| Crystal | Space group | System | Theory | Remark | Result |
|---|---|---|---|---|---|
| SiBr2Cl | C2/m | at a pressure of 2 GPa | BEEF-vdW | without LO-TO splitting | highest zone-center phonon 580 cm⁻¹ |
| ordered Hg0.5Zn0.5Se | P-4m2 | at a pressure of 1.5 GPa | Stillinger-Weber (force field) | - | volume 25 Å³ per atom |
| BAl2N3 | Cmc21 | - | DSH | - | calculated band gap 6.9 eV |
| Ba3S2Se | P-3m1 | - | HSE06 | - | calculated smallest direct gap 3.087 eV |
| NbCo2Cu | P4/mmm | constrained to the NbRh2Cu lattice | HSE06 | - | calculated band gap 0.0 eV |
| AgCuF6 | R-3 | +1.2% isotropic strain within the (11-20) plane | HSE06 | doubtful: two programs disagree under PBEsol | calculated band gap 2.4 eV |
| MgPtCuGa | F-43m | - | r2SCAN | - | formation energy -0.5 eV per atom |
| CuNbO3 | R-3 | - | MACE-MPA-0 (machine-learned potential) | doubtful: the cell is unstable against strain in DFT | elastic constant C11 219.2 GPa; elastic constant C12 127.2 GPa; elastic constant C13 66.22 GPa; elastic constant C33 114.9 GPa; elastic constant C44 -5.02 GPa |
| BaSrCdAs2 | Cmc21 | -2% isotropic strain within the (001) plane | PBEsol | - | volume 29 Å³ per atom |
| GdScO2 | R-3m | - | r2SCAN | - | calculated band gap 0.0 eV |
| Ti5Cu3 | P-4m2 | - | r2SCAN | - | volume 15 Å³ per atom |
| YCrF6 | R-3 | on the lattice of BiCrF6 | PBEsol+DMFT | - | largest lasting moment of a d shell in the paramagnet 2.939 μB; largest instantaneous moment of a d shell 3.021 μB |
| AuInSn | F-43m | - | LDA | - | formation energy -0.2 eV per atom |
| Hf3S4Te2 | C2/m | - | rVV10 | - | bulk modulus 29 GPa |
| In4Al3As2Bi5 | R3m | - | PBEsol | - | formation energy 0.0 eV per atom |
| GdCuOSe | P4/nmm | +1.5% uniaxial deformation along [100] | MACE-MPA-0 (machine-learned potential) | - | lowest optical phonon at the zone centre (negative if imaginary) 38.72 cm⁻¹ |
| Cu2In | Cmcm | - | HSE06 | - | volume 15 Å³ per atom |
| La6Sb2Se3S | C2 | - | LDA | - | density of states within about 0.4 eV of the Fermi level 0.557 states/eV per atom |
| ordered Zn0.5Hg0.5Te | P3m1 | +1.5% isotropic strain within the (11-20) plane | Stillinger-Weber (force field) | - | volume 31 Å³ per atom |
| Cu2ZnSiSeSTe2 | Cm | - | TASK | - | calculated band gap 1.0 eV |
| BaAgSeF | P4/nmm | - | PBEsol | - | shear modulus (Hill average) 25.34 GPa; Young's modulus (Hill average) 66.00 GPa; elastic constant C11 102.7 GPa; elastic constant C12 31.35 GPa; elastic constant C13 43.96 GPa |
| HfNiBi | F-43m | - | PBEsol | - | density of states within about 0.2 eV of the Fermi level 0.592 states/eV per atom; mean Fermi velocity 4.900 10⁵ m/s |
| ordered NbW0.5Mo0.5 | Fm-3m | - | HSE06 | - | formation energy -0.1 eV per atom |
| ZrCoNiZn | F-43m | - | PBEsol+DMFT | - | largest lasting moment of a d shell in the paramagnet 0.411 μB; largest instantaneous moment of a d shell 1.447 μB; mass enhancement of the quasiparticles 1.491 |